Simulation summary

rMS-RPBEl run on CoPt2Ni8 [C2/m], +1% biaxial strain in the (010) plane (remark: doubtful: the cells may be in different spin or electronic states, so their differences needn't come from the stated change) finished: density of states within about 0.4 eV of the Fermi energy = 1.060 states/eV per atom, DOS spin polarization near E_F = -62.55 %, highest spin magnetic moment among all atomic sites = 1.907 Bohr magnetons
r²SCAN+D3(BJ) run on Zr3HfSe6Te2 [P3m1], at a pressure of 4.5 GPa finished: density of states within about 0.4 eV of the Fermi energy = 0.200 states/eV per atom
GGA-PBEsol run on Au7Ag2In2 [C2/m] finished: density of states within about 0.4 eV of the Fermi energy = 0.316 states/eV per atom
optB86b-vdW run on monoclinic W18O49, biaxial ε_∥ = +1.5%, (001) plane finished: density of states within about 0.4 eV of the Fermi energy = 0.193 states/eV per atom
M11-L run on Mg4TeSeS10 [P-1], at 2 GPa finished: density of states within about 0.4 eV of the Fermi energy = 0.243 states/eV per atom
BLYP+SOC run on MnIr [P4/mmm], +1.2% shear deformation between [110] and [001] finished: density of states within about 0.4 eV of the Fermi energy = 0.997 states/eV per atom, highest spin magnetic moment among all atomic sites = 2.003 Bohr magnetons, largest orbital moment magnitude on any atom = 0.097 Bohr magnetons
N12 run on Ru12FeMn3 [Im-3m] finished: density of states within about 0.4 eV of the Fermi energy = 1.133 states/eV per atom, DOS spin polarization near E_F = 0.67 %, highest spin magnetic moment among all atomic sites = 1.793 Bohr magnetons
TM run on Sn2Mg4STe5 [P3m1] finished: density of states within about 0.4 eV of the Fermi energy = 0.050 states/eV per atom
r²SCAN run on Si3C2Sn [P3m1], at 12 GPa finished: density of states within about 0.4 eV of the Fermi energy = 0.131 states/eV per atom
WC run on Re2W2S5Te3 [P3m1], biaxial ε_∥ = +2%, (0001) plane finished: density of states within about 0.4 eV of the Fermi energy = 0.419 states/eV per atom
vdW-DF3-opt1 run on Ca4Zn2N2BiSb [I4/mmm] finished: density of states within about 0.4 eV of the Fermi energy = 0.139 states/eV per atom
r²SCAN run on Zr4TiVN6 [Amm2] finished: density of states within about 0.4 eV of the Fermi energy = 0.390 states/eV per atom